rhombohedral BrIPd in R3m, no. 160 by PBE -> DOS within ~0.4 eV of E_F 1.229 states/eV per atom
MgGeN2 in R3m by PBEsol (remark: without LO-TO splitting) -> highest Γ-point phonon frequency 820 1/cm